{"formula": "amorphous oxide with a metal composition of In:Ga:Zn = 3:2:1", "case": "Ga atom (bonded to 4 O; 3.30 Å from the defect) at an O vacancy holding two H (charge 0; as two H on metals; the missing O was bonded to 2 In, 1 Ga and 1 Zn; nearest metals Zn at 1.7 Å, Ga at 2.0 Å, In at 2.8 Å, In at 2.8 Å and In at 3.2 Å)", "xc": "DFT (r2SCAN)", "remark": "not checked against measurements; a learned potential made the glass; includes a lasting rearrangement of the glass; with the core hole its sign may differ", "initial-state ΔBE(Ga 1s) vs. the Ga mean in the defect-free film [eV]": -0.05, "initial-state contribution to the Ga 1s binding energy shift, referenced to the same atom with no defect present [eV]": 0.04}
{"formula": "surface reaction COH_ads → CO_ads + H_ads on single-crystal Pt(111)", "xc": "optB88-vdW//rev-vdW-DF2", "remark": "not checked against measurements", "energy of reaction with all species adsorbed separately [eV]": -0.47}
{"formula": "reaction Ni(CH2CHCH2)(Cp)* + O* → Ni(Cp)* + CH2CHCH2O* on Ni(111)", "xc": "RPBE//rev-vdW-DF2", "remark": "this method puts whole depositions too far uphill", "energy of reaction with all species adsorbed separately [eV]": -0.82}
{"formula": "cadmium telluride", "case": "Ir-on-Cd substitution", "xc": "r2SCAN+rVV10 with HSE06 band edges", "remark": "a charge may not be stable", "highest stable charge state [e]": 2}
{"formula": "cobalt", "sg": "P6₃/mmc, No. 194", "case": "[1-210]-oriented step edge, as found on vicinal surfaces inclined toward (10-10), on the (10-11) face, vicinal surface: (20-21), unreconstructed, step height: one layer, terrace width: 8.0 Å, terrace termination: short d_12, edge termination: 2nd lowest PBEsol energy, min. CN: 6 (Co)", "xc": "r2SCAN+rVV10 on rescaled PBEsol geometries", "remark": "this method missed its lab check; a single point with large forces left, so relaxing it would change the energy; depends on the convention for the terraces' area, here their perpendicular projection", "formation energy per step-edge period [meV]": 404, "step formation energy β per unit length [meV/Å]": 163.9}
{"formula": "InGaZnO₄ quenched into the amorphous state at 270 K ps⁻¹", "case": "Ga atom (bonded to 5 O; 3.51 Å from the defect) at an O vacancy with one H 3.5 Å away (charge -1; as H on metal; the missing O was bonded to 1 In and 3 Zn; the metals nearest to the vacant site are In at 1.6 Å, In at 1.8 Å, Zn at 2.0 Å, Zn at 3.6 Å and In at 3.9 Å)", "xc": "LAK on r2SCAN geometries", "remark": "such values missed their lab check; a learned potential made the glass; metals trap two of the electrons, and in HSE06 such forms are almost never as stable as charge +1; includes a lasting rearrangement of the glass", "C_Q(⁷¹Ga) [MHz]": -17.5}
{"formula": "bare GaN(10-10) surface", "case": "O atom (bonded to H and C; donating an H bond to N) of intact adsorbed HCOOH, surface concentration Γ = 1.01 nm⁻²", "xc": "r2SCAN+rVV10", "remark": "at best metastable, as a reacted form is lower", "r(O-H) [angstrom]": 0.98, "r(O-C) [angstrom]": 1.40, "H-bond distance between its own H and the accepting N atom [angstrom]": 2.17, "height above the topmost non-hydrogen atom of the adsorbate-free surface [angstrom]": 2.0}
{"formula": "the third intermediate in the aqueous cleavage of the Ti-O bond of Ti(OH)3-OSi(OH)3 (a cluster model of a silicate of Ti) by H3PO4", "case": "3 further explicit waters, etchant at 1 mol/L, a path on which the metal first binds the new group; at this point: with the bond whole and a new group other than water on the metal", "xc": "B3LYP-D4/C-PCM", "distance between the central Ti and the leaving O [angstrom]": 2.091}
{"formula": "Al₂O₃ on the As-terminated (001) face of In₀.₅Ga₀.₅As", "case": "As atom (bonded to 1 As at 2.49 Å, 1 Ga at 2.53 Å and 2 In at 2.67 Å; 2.4 Å from the defect's centre; 6.9 Å into the In0.5Ga0.5As from the interface) at a Ga vacancy (charge +1; 8.4 Å into the In0.5Ga0.5As from the interface) in a stack", "xc": "hybrid DFT (HSE06)", "remark": "one small model of the interface; the alloy is an ordered stand-in; atoms move off their sites", "As IAO charge (ground state) [e]": -0.10}
{"formula": "one vanadium atom on an unsupported 1H-WS₂ monolayer with two neighbouring columns of sulfur removed", "case": "at the first-order saddle point of the penetration path", "xc": "r2SCAN+rVV10", "vertical distance from the sheet midplane [angstrom]": 0.00, "electrons lost by V according to Bader charge analysis [e]": 0.87, "V magnetic moment (Hirshfeld) [μ_B]": 0.15, "spin moment of the whole cell (N↑ − N↓) [μ_B]": 1, "nearest-neighbor V–W distance [angstrom]": 2.25, "nearest-neighbor V–S distance [angstrom]": 2.51}
{"formula": "CH₃CH₂CH₂CH on Al/Cu-terminated η2-CuAl(001) (axis setting b < c < a)", "xc": "optB88-vdW//rev-vdW-DF2", "remark": "the same calculation in rev-vdW-DF2 missed its lab check", "E_f (vs. CH₄(g), H₂(g)) [eV]": 2.33}
{"formula": "germanium", "case": "pair made of S at a substitutional site and a lattice vacancy, overall spin moment 1 μB when the defect charge is -1, 0 μB when it is -2", "xc": "HISS", "remark": "such values missed their lab check", "classical (Franck-Condon) emission energy for radiative electron capture at charge -1 [eV]": 0.24, "E_opt (vertical), electron photoionization to the conduction band from charge -2 [eV]": 0.51, "photon energy of vertical emission on hole capture at charge -2, if radiative [eV]": 0.56, "vertical optical transition energy for hole ionization at q = -1 [eV]": 0.82}